DFT results

When a (100)-oriented surface of monoclinic Al6P5Sb [C2, #5] (t_film = 5.9 Å) is calculated with MACE-MPA-0+D3(BJ) (machine-learned potential), the surface energy is 1.08 J/m^2.

When a (100)-oriented surface of tetragonal MgVGe [P4/nmm, #129] (t_film = 5.7 Å) is calculated with AM05, the net magnetic moment μ is 0.18 μB per atom.

We ran optB88-vdW on Ca substituting for Ti in 1T-TiSe2 [P-3m1] (1 in 9) and found that its DOS near E_F (about ±0.4 eV) is 0.300 states/eV per atom.

When a neutral Ga vacancy (V(Ga)) (site 2 of 2) in rhombohedral In5Ga2As7 [R3m, #160] (vs. pure elements, 42 atoms/cell) is calculated with r2SCAN+D3(BJ)-ATM (remark: doubtful: it includes the strain energy of another functional's geometry), the defect formation energy is 3.67 eV.

We ran LAK on a vanadium-on-Ru substitution in pyrite-type ruthenium(IV) oxide (1 out of 8) and found that its DOS near E_F (about ±0.4 eV) is 0.577 states/eV per atom.

When tetragonal Ti2As [I4/mmm, #139] is calculated with PBEsol+DMFT, the largest long-lived d-shell local moment in the paramagnetic state is 0.199 Bohr magnetons, the maximum equal-time d-shell moment is 1.657 Bohr magnetons and the quasiparticle mass enhancement is 1.248.

We ran HSE06 on a (10-10)-oriented surface of hexagonal Mg3La3Pd2In [P-62m, #189] (t_film = 19.6 Å) and found that its theoretical electronic band gap is 0.00 eV.

We ran HSE06+D3(BJ) on monoclinic RbTaSBr4 [C2, #5] and found that its theoretical largest E_g near the Fermi energy is 2.983 eV and its theoretical HOMO-LUMO gap is 2.983 eV.

We ran r2SCAN on monoclinic Ga4SeS3Te2 [Cm, #8] and found that its average distance from Se to its 3 nearest neighbors is 2.451 Å and its average distance from S to its 3 nearest neighbors is 2.333 Å.

We ran PBEsol on a Ni-on-Ru substitution (Ni(Ru)) in tetragonal Sc3Ru2Cu [P4/mmm, #123] (x_Ni = 12.5%) and found that its DOS near E_F (about ±0.4 eV) is 0.545 states/eV per atom.

We ran PBEsol on AlInGa2PSb3 [Pm] and found that its modulus of rigidity (Hill average) is 27.34 GPa, its polycrystalline Young's modulus (Hill) is 70.15 GPa, its maximum zone-centre vibrational frequency of the computational cell is 366.7 cm-1, its mixing energy relative to In2Ga2PSb3 and Al2Ga2PSb3 in the Amm2 structure is 5.776 meV per atom, its Voigt-Reuss-Hill Poisson ratio ν_VRH is 0.283 and its hardness (Vickers, empirical estimate) is 4.129 GPa.

We ran MS-PBEl on a (11-20)-oriented surface of trigonal CsScCdCl6 [P312, #149] (t_film = 6.7 Å) and found that its VBM depth below vacuum is 7.58 eV.